Computed values

ωB97M-V//r2SCAN+rVV10 gives the reaction Si3H8(g) + H* → SiH3* + Si2H6(g) (exchange with a surface group; the molecule's Si atom gives one of its own H atoms to the leaving group, and takes the surface's) at a surface Si atom at a step's edge on H-covered Si(001)-2×1 with unrebonded SB steps (4.73 nm² cell) (remark: not checked against measurements) an adsorption energy before reaction (negative if bound) of -0.49 eV, a reaction energy after desorption of the gaseous product, relative to the separated reactants of -0.15 eV, a reaction energy to the adsorbed product state, referenced to the separated reactants, before desorption of -0.49 eV and an E_des of the gaseous product of 0.35 eV.
r2SCAN+rVV10 gives the etch step (*O)2(*S)SiF + HCl(g) → (*O)2SiClF + *SH (HCl breaking the Si-S back bond; S in place of one of the site's O neighbours) on hydroxylated (101) face of α-cristobalite (SiO2) bearing 4.9 Q³ silanols per nm² (lateral cell size: 1.63 nm²) (remark: not checked against measurements) a reactant adsorption energy (negative if bound) of -0.31 eV and a reaction energy from separated reactants to product of 0.58 eV.
rev-vdW-DF2//r2SCAN+rVV10 predicts that the reaction PH3(g) → PH2* + H* (dissociative adsorption) at two bonded surface atoms (bare Ge and bare Ge) on otherwise H-saturated Si(110) (1.25 nm² simulation cell) (remark: not checked against measurements) has an adsorption energy before reaction (negative if bound) of -0.74 eV and a reaction energy relative to the separated reactants of -1.41 eV.